Calculated properties

Compound	Symmetry	Case	Theory	Remark	Result
HfZrO₄ (HZO)	Pc, #7	N_O–La_Zr pair, chemically ordered alloy, most stable configuration at every charge state	hybrid DFT (HSE06)	the supercell may bias an open shell's anisotropy; its two charges lie on unlike sites or axes; not checked against measurements	CTL (+1/0) referenced to the valence band edge, cell volume changed hydrostatically by +1.5% 2.034 eV; CTL (+1/0) referenced to the valence band edge, -2% in-plane biaxial strain on (001) 1.756 eV; CTL (+1/0) referenced to the valence band edge, +2% in-plane biaxial strain on (001) 2.211 eV; CTL (+1/0) referenced to the valence band edge at +1% strain, uniaxial loading along [100] 1.980 eV
c-boron nitride	-	O_N–C_B pair, ground-state configuration in each charge state	hybrid DFT (HSE06)	not checked against measurements	CTL (0/-1) referenced to the valence band edge, cell volume changed hydrostatically by +1.5% 5.583 eV; (0/-1) transition level above the valence band maximum under +2% biaxial (001) in-plane strain, for the lowest-energy orientation 5.020 eV; ε(0/-1) − E_VBM for the lowest-energy orientation under [110] uniaxial stress at -1% strain 5.691 eV; ε(0/-1) − E_VBM for the lowest-energy orientation under [110] uniaxial stress at +1% strain 5.587 eV